Simulation summary

formula, space group, theory, alloy formation enthalpy from the Cm parent compounds In6GaAs3Sb4 and In6GaP3Sb4 [meV/atom]
In6GaAsP2Sb4, Cm, r2SCAN meta-GGA, -2.271